Calculated properties

monoclinic In3Ga3P4Sb2 (space group Cm) by DFT-LDA (remark: doubtful: it includes the strain energy of another functional's geometry) -> formation energy referenced to the Cm phases of Ga3P2Sb and In3P2Sb 5.435 meV atom⁻¹